Calculated properties

Formula & Space group & Method & Remark & E_form [eV per atom] \\
\hline
Au2AgIn & P4/mmm & r²SCAN & doubtful: it relaxed to a cell whose proportions differ from the given one's by over 8% & -0.14 \\
Al₂GaN₄Sc & P-42m, #111 & PET-MAD-S 1.6+D3(BJ) (machine-learned potential) & - & -1.43 \\